Calculated properties

DFT-PBEsol predicts that K3MoO3F3 (space group R3) has a formation energy of -2.50 eV per atom.